r²SCAN gives I trapped at a vacancy in Ir (Fm-3m) (I next to 12 Ir) a partial charge on iodine from Bader analysis of 0.55 e and a Bader atomic volume of iodine of 15.6 Å3.

ωB97M-V/SMD//B3LYP-D4 with no outer waters gives the [Sr(SO4)(H2O)7] species in an aqueous medium (dodecahedral, singlet, ligand bound by 1 sulfuryl O; ligand, in any protonation state: sulfate) a Wiberg bond order from Sr to the ligand's sulfuryl O of 0.05, a lowest Sr–OH2 Wiberg bond index of 0.04 and a maximum Sr–OH₂ Wiberg bond index of 0.06.

ωB97X-D3(BJ) predicts that the transition state of the gas-phase protolysis RhCp(CO)2 + N2H4 → Rh(NH2NH)(CO)2 + CpH (singlet path) has an imaginary frequency ν‡ (absolute value) of 219 cm⁻¹ and a Hirshfeld fragment charge (first reactant) of 0.12 e.

r2SCAN+rVV10 on rev-vdW-DF2 geometries gives an ordered monolayer of the amine C6H7N (R-NH2 → RNH2*, R = phenyl) on clean alpha-Al2O3 (0001) (coverage 5.11 molecules nm⁻², 2 per surface cell) (remark: this kind of calculation missed its lab check; such changes were mostly too negative) a change in work function after coating, taken as the vacuum-level step with band bending neglected of -3.21 eV.

rev-vdW-DF2 predicts that a Me-amd adlayer on Cu(111) (1.41 nm² cell, Me-amd: N,N'-dimethylacetamidinate) has a work function at an adsorbate density of 2.8 nm⁻² of 3.02 eV, a mean Bader charge per adsorbate at 2.8 per nm² of -0.51 e, a work function at an adsorbate density of 3.5 nm⁻² of 2.92 eV, a mean Bader charge per adsorbate at 3.5 per nm² of -0.51 e, a work function at an adsorbate density of 4.3 nm⁻² of 2.58 eV and a mean Bader charge per adsorbate at 4.3 per nm² of -0.53 e.

r²SCAN predicts that interstitial chromium in monoclinic hafnium oxide (P2_1/c) (in the lowest-lying minimum on its diffusion path) (remark: a rival form or path lies close; the supercell may bias an open shell's anisotropy; not checked against measurements) has a lowest principal value of the elastic dipole tensor for q = +3, E_F = E_VBM (positive = expansive) of -7.2 eV, a middle eigenvalue of the elastic dipole tensor, charge state +3, E_F at the valence band maximum (positive for lattice expansion) of 11.9 eV and a largest principal value of the elastic dipole tensor in charge state +3 with the Fermi level at the VBM (positive for lattice expansion) of 21.2 eV.

harmonic transition-state theory on r2SCAN+rVV10//rev-vdW-DF2 predicts that SiH4* → SiH3* + H* on Mo(110) precovered with 4.5 N(CH3)2/nm² (supercell area of 1.12 nm²) (remark: the same calculation in rev-vdW-DF2 missed its lab check on clean surfaces' barriers; the layer rearranges into a higher form than its reference, and a lower one may exist; an adsorbed state may be short-lived; it may split as it lands) has a log10(k_1/s⁻¹), forward step, T = 200 °C of 12.0, a log10(k_1/s⁻¹), forward step, T = 300 °C of 12.3 and a log10(k_1/s⁻¹), forward step, T = 400 °C of 12.5.

r2SCAN+rVV10 predicts that the etch step (*NH)(*O)SiF2 + HCl(g) → (*O)SiClF2···*NH2 (HCl adding across the Si-N back bond; once the site has reacted with 1 HF) on amorphous Si2N2O with 1.7 NH2, 3.4 OH and 3.4 NH per nm² (at the Si that starts bonded to F at 1.58, F at 1.60, O at 1.62 and N at 1.68 Å, 1.18 nm² cell) (remark: not checked against measurements; its edge-sharing tetrahedra may be unusually reactive; one patch of a glass that a learned potential made; one site of one small amorphous model; other bonds change too; the surface is metastable, as it has a lower form) has a relative energy of the product (separated reactants = 0) of -0.35 eV.

PBEsol gives perovskite SrTiO3 with 1 Zr for Ti in 4 formula units ((111) film at +2% biaxial strain, space group P1, pseudocubic axes a ≤ b ≤ c) (remark: not checked against measurements; for one orientation of the dopants; omits the quantum motion that keeps real SrTiO3 non-polar; includes local shifts around the defects) a mean polar displacement Δ_Ti along a of 0.076 Å, a mean polar off-centring of titanium along the b axis of 0.075 Å and a site-averaged Ti polar displacement δ_c of 0.104 Å.

r2SCAN+rVV10 gives BuPO3H2 adsorbed on hydroxylated anatase TiO2(001), with 4.7 terminal OH per nm² (adsorbed as the whole molecule, 0.78 per square nanometre) (remark: the real surface's reconstruction is left out) a slab deformation energy of 1.51 eV, an adsorbate strain energy (distortion/interaction analysis) of 0.79 eV, an interaction energy of the strained adsorbate and surface in the distortion/interaction analysis of -4.07 eV and a nonlocal vdW term of the adsorption energy of -0.48 eV.

r2SCAN with HSE06 band edges gives interstitial Si in Cu2O (Pn-3m) (in the growth that favours it most, with chemical potentials relative to the elements of -5.92 eV for Si) (remark: a lower state may be missing; not checked against measurements) an E_f(q = +2, E_F = E_VBM) of 6.34 eV, an E_f(q = +1, E_F = E_VBM) of 6.86 eV, an E_f(q = 0, E_F = E_VBM) of 7.44 eV and an E_f(q = -1, E_F = E_VBM) of 8.91 eV.

PBEsol on rescaled r2SCAN geometries predicts that a free-standing 0.21 nm thick (110) film of IrAl (Pm-3m) (1 atomic layer, 300 K, current along [001]) (remark: not checked against measurements) has a Sharvin conductance per unit width of 5.22 G₀/nm, a G_ballistic/A of 1.91 ×10¹⁵ S/m², a conductance per unit cross section relative to bulk in the ballistic limit of 5.58, a conductivity relative to bulk at the same constant relaxation time of 3.57 and a G↑/(G↑ + G↓) in the ballistic limit (↑ = majority spin) of 39 %.

HSE06 predicts that a vacancy of O in HfSiO4 (I41/amd) (charge -1, spin 1/2, about Cs symmetry, nucleus: Si with 4 O at 1.59 to 1.64 Å, 3.16 Å from the atom with the most spin) (remark: this charge is never the stable one; the isotropic part lacks core polarization) has an eigenvalue of A(²⁹Si) closest to zero of -23.5 MHz, an intermediate-magnitude principal value of the ²⁹Si hyperfine tensor of -24.0 MHz and a ²⁹Si HF tensor principal value A_ii (largest in magnitude) of -29.2 MHz.

DD-PBE0 on HSE06 geometries predicts that carbon replacing silicon complexed with a vacancy on the nitrogen sublattice in beta-silicon nitride (P6_3/m) (charge 0, spin 1/2, on the N site with 3 Si at a mean 1.73 Å, about Cs symmetry, nucleus: N with 1 C at 1.46 Å and 2 Si at 1.76 to 1.78 Å, 1.46 Å from the atom with the most spin, mean of 2 alike) has a ¹⁴N isotropic hyperfine coupling constant of -0.29 MHz, a nitrogen-14 anisotropic hyperfine parameter (A∥ − a)/2 of 2.91 MHz and a spin-up minus spin-down electron count in the atom's Voronoi cell of 0.053 electrons.

scalar-relativistic PBE0 gives the Ti + Ba system (two neutral atoms in free space) (lowest-energy state found, zero impact parameter, as a function of c.m. collision energy) (remark: not checked against measurements) a distance of closest approach r_0 at E = 1 eV of 2.143 Å, a distance of closest approach r_0 at E = 3 eV of 1.967 Å, a distance of closest approach r_0 at E = 10 eV of 1.704 Å, a distance of closest approach r_0 at E = 30 eV of 1.438 Å, a distance of closest approach r_0 at E = 100 eV of 1.135 Å and a distance of closest approach r_0 at E = 300 eV of 0.870 Å.

r²SCAN predicts that C diffusion along the (10-12)[1-210] symmetric tilt grain boundary in hcp Ru (remark: this method missed its lab check) has a ΔE for moving the solute from its most stable bulk Ru site to the segregation site (negative = downhill) of -0.82 eV.

HSE06 gives a Si dangling bond with two C back-bonds and one N back-bond near the nitridated SiO2/4H-SiC(11-20) interface (0.6 Å into the 4H-SiC from interface 1, total charge 0, reaction: Si-H + H2O → Si-OH + H2) (remark: one path at one site in one model; not checked against measurements) a reactant-state energy measured from the neutral passivated site and a gas-phase H2O molecule at infinite separation of 0.55 eV, a transition-state energy relative to the isolated neutral passivated site and gas-phase H2O of 1.65 eV and a final-state energy E_FS measured from the neutral passivated site and gas-phase H2O at infinite separation of 0.21 eV.

transition-state theory on PBE0-D3(BJ) predicts that the gas-phase reaction Si(OiPr)4 + H2O → Si(OH)(OiPr)3 + iPrOH (remark: not checked against measurements; the barrier from the reactants' complex may be much higher) has a log10(k_obs/s⁻¹) under pseudo-first-order conditions, 100 Pa co-reactant, 200 °C of -8.2, a log10(k_obs/s⁻¹) under pseudo-first-order conditions, 100 Pa co-reactant, 300 °C of -6.4 and a log10(k_obs/s⁻¹) under pseudo-first-order conditions, 100 Pa co-reactant, 400 °C of -5.2.

r2SCAN+rVV10 gives the reaction Sn (adatom) + Si (top layer) → Sn (top layer) + Si (adatom) (incorporation of an adatom) on 2×1-reconstructed clean Si(001) surface at −1.5% biaxial in-plane strain (2.29 nm² supercell) a d_avg(Sn–host) for the Sn adatom's bonds of 2.72 Å and a mean tin–host bond length with tin in the outermost layer of 2.68 Å.

PBEsol ΔSCF on r2SCAN+rVV10 geometries gives a Cl atom (bonded to Si, and to Ti of the surface; Cl-Si 2.47 Å, Cl-surface Ti 2.43 Å; one of 3 alike) of intact adsorbed Si2Cl6 on bare (100) face of TiN (surface coverage 0.86 nm⁻²) (remark: not checked against measurements; partly dissociated, with a bond stretched by over 18%) a Cl 2p3/2 binding energy plus the adsorbate-free surface's work function minus the 2p3/2 binding energy of Cl bonded to Si in gaseous Si2Cl6 of -5.04 eV.

optB86b-vdW predicts that a 5-layer stack of H-MoTe2 in AbA BcB AbA BcB AbA stacking (stacking written from the bottom layer up, anion sites capitalized) (remark: not checked against measurements) has a Δz between the facing atomic planes of layers 1 and 2 (bottom layer = 1) of 3.446 Å, a Δz between the facing atomic planes of layers 2 and 3 (bottom layer = 1) of 3.451 Å, a Δz between the facing atomic planes of layers 3 and 4 (bottom layer = 1) of 3.451 Å and a Δz between the facing atomic planes of layers 4 and 5 (bottom layer = 1) of 3.446 Å.

PBE0-D3(BJ) predicts that the gas-phase reaction Rh(Me-amd)3 + H2 → RhH(Me-amd)2 + HMe-amd (Me-amd: N,N'-dimethylacetamidinato) has a magnitude of the imaginary frequency at the transition state of 360 cm⁻¹, a breaking H-H bond length in the transition state of 0.771 Å, a r‡(Rh···N), breaking of 2.795 Å, a d(N-H) of the forming bond in the transition state of 2.071 Å and a d(Rh-H) of the forming bond in the transition state of 2.327 Å.

HSE06 (partly with r2SCAN force constants) + T-matrix and Boltzmann transport gives yttrium replacing silicon in zinc blende Ge0.5Si0.5 (F-43m) (ordered structure, charge state +1, off-center Y, free-carrier scattering neglected, defect concentration 1 × 10²⁰ cm⁻³) (remark: the same calculation in r2SCAN missed its lab check on dopants that give free carriers; rough, as its electronic state depends on the k-points; the real, disordered material conducts heat much less well) an average phonon-defect scattering rate at 0.5 THz due to the mass difference only of 0.0068 ns⁻¹, an average phonon-defect scattering rate at 1 THz due to the mass difference only of 0.13 ns⁻¹, an average phonon-defect scattering rate at 1.5 THz due to the mass difference only of 0.86 ns⁻¹, an average phonon-defect scattering rate at 2 THz due to the mass difference only of 5.1 ns⁻¹, an average phonon-defect scattering rate at 3 THz due to the mass difference only of 36 ns⁻¹ and an average phonon-defect scattering rate at 4 THz due to the mass difference only of 17 ns⁻¹.

RPBE gives Co in the symmetric tilt Σ3(111)/[1-10] GB of fcc Rh (Γ = 1/0.75 atoms/nm²) (remark: the same calculation in r2SCAN missed its lab check) a minimum segregation energy over all sites, relative to a substitutional site in bulk Rh (negative if bound) of -0.07 eV.